Zr3CN2 in Immm, No. 71, uniaxially strained by -2% along [001]; PBEsol; maximum first-shell bond length around nitrogen 2.295 Å; average strain perpendicular to the loading direction 0.465 %
Ge3TiO8 in C2/m, No. 12; CHGNet 0.3.0 (machine-learned potential); V/N 10 A^3/atom
Co2NBr in P-4m2, No. 115, in the Co2NCl lattice; r2SCAN (remark: doubtful); DOS near EF (about ±0.2 eV) 0.229 states/eV per atom
Zr-Ti-Fe-Ni compound ZrTi2FeNi2 in P21/m, No. 11, +1% (001) biaxial strain; PBEsol; a-axis lattice constant 3.025 Å; cell length b 4.143 Å; c-axis lattice parameter 13.52 Å; mass density 7.078 g cm⁻³; mean distance to the closest neighbouring atom 2.482 Å; minimum distance from Fe to its nearest neighbors 2.512 Å
Ir-Pt compound IrPt in Pm-3m, No. 221; PBEsol; V/N 15 A^3/atom
ordered WS0.5Se1.5 in P3m1, No. 156, uniaxially strained by -0.5% along [1-100]; vdW-DF-C09; V/N 19 A^3/atom
Sc5In2N7 in I4/mmm, -2.25% biaxial strain in the (001) plane, other dimensions held; PBEsol; mean distance to the closest neighbouring atom 2.203 Å; minimum distance from In to its nearest neighbors 2.208 Å; maximum first-shell bond length around indium 2.345 Å
TaMoS2Se2 in P3m1, No. 156; PBE+D3(BJ); V/N 19 A^3/atom